We ran PBEsol on HfIrCu (Cmcm) and found that its mean density of states in a window of roughly ±0.2 eV centred on E_F is 0.558 states/eV per atom, its shear modulus (VRH average) is 71.74 GPa, its polycrystalline Young's modulus (Hill) is 192.4 GPa, its VRH Poisson's ratio is 0.341, its longitudinal wave velocity of the polycrystalline aggregate is 4.418 km/s and its polycrystalline transverse sound velocity is 2.172 km/s. We ran r2SCAN on IrZnIn2 (P6_3/mmc) and found that its mean density of states in a window of roughly ±0.2 eV centred on E_F is 0.214 states/eV per atom. When SrRhGa (P4/nmm) (+1.5% biaxial strain in the (001) plane) is calculated with HSE06, the theoretical E_g is 0.0 eV. We ran HSE06 on K2TlVSe4 (I-42m) and found that its theoretical minimum direct band gap is 2.195 eV. We ran PBEsol on Ca4GeS5 (I4) and found that its m_h* (harmonic average over directions) is 0.610 m0, its shear modulus (VRH average) is 38.46 GPa, its polycrystalline Young's modulus (Hill) is 94.78 GPa, its C11 is 130.1 GPa and its C12 is 31.19 GPa. We ran TM on LaZnAl (Imm2) (-1% biaxial strain in the (001) plane) and found that its mean density of states in a window of roughly ±0.2 eV centred on E_F is 0.574 states/eV per atom. When Pb4SSeTe2 (R-3m) is calculated with PBEsol, the conduction-band effective mass is 0.12 m0. We ran PET-OMat-S (machine-learned potential) on NaAuF6 (R-3m) (at 1.5 GPa) and found that its frequency of the lowest Γ-point optical mode (negative values denote imaginary frequencies) is -42.66 cm-1. We ran r2SCAN on Nb4Ge3Sn (Pm) (remark: without LO-TO splitting) and found that its highest phonon wavenumber at q = 0 (without LO–TO splitting) is 281 cm-1. We ran MACE-MPA-0 (machine-learned potential) on BaRh2GeAs (I4mm) (+3% biaxial strain in the (001) plane, other dimensions held) (remark: without LO-TO splitting) and found that its highest phonon wavenumber at q = 0 (without LO–TO splitting) is 205 cm-1. When RbSnSb (R3m) is calculated with PBEsol+D3(BJ), the formation energy per atom is -0.3 eV atom⁻¹. When SnGe3Se2Te2 (R3m) is calculated with HSE06, the theoretical minimum direct band gap is 0.742 eV and the m_h* (harmonic average over directions) is 0.184 m0. We ran DD-PBE0 on RbCN (Pmmn) (on the lattice of KCN) and found that its theoretical minimum direct band gap is 9.706 eV. We ran HSE06 on GaAl3Sb3As (Pmm2) (+1.5% biaxial strain in the (100) plane) (remark: without LO-TO splitting) and found that its highest phonon wavenumber at q = 0 (without LO–TO splitting) is 343 cm-1. We ran PBEsol on MgLu2GeO6 (R3) and found that its shear modulus (VRH average) is 77.74 GPa, its polycrystalline Young's modulus (Hill) is 195.8 GPa, its C11 is 298.9 GPa, its C12 is 138.0 GPa and its C13 is 69.45 GPa. When Li2BeGeSe4 (I-4) (on the lattice of Li2BeSiSe4) is calculated with PBEsol (remark: without LO-TO splitting), the highest phonon wavenumber at q = 0 (without LO–TO splitting) is 512 cm-1.